Calculated properties

Formula  Symmetry  Case  Method  Remark  Result
Ta3Ni  Pm-3n, No. 223  Au dopant on a Ni site (Au_Ni), 1 in every 8 substituted  LDA  doubtful: it includes the strain energy of another functional's geometry  substitution energy 0.04 eV
Pd5Cu4  I4/mmm  (101) surface, 10.1 Å film  HSE06  doubtful: it includes the strain energy of another functional's geometry  surface energy 1.53 J/m²
Bi2Si3O9  P63/m, No. 176  Hg dopant on a Bi site (Hg_Bi), 1 in every 4 substituted  MS0  doubtful: it includes the strain energy of another functional's geometry  substitution energy 4.55 eV
SrBiO3  C2/c, No. 15  Te dopant on a Bi site (Te_Bi) (site 2 of 2), 1 in every 8 substituted  r2SCAN  doubtful  substitution energy -0.89 eV